{"compound": "TaCo", "space_group": "Pm-3m", "system": "-3% biaxial strain in the (001) plane, other dimensions held", "method": "PBEsol", "remark": "not the ground state", "net magnetic moment μ [Bohr magnetons per atom]": 0.00}
{"compound": "Ti3Se4", "space_group": "C2/m, No. 12", "system": "-0.75% uniaxial strain parallel to [001]", "method": "PBEsol", "net magnetic moment μ [Bohr magnetons per atom]": 0.07}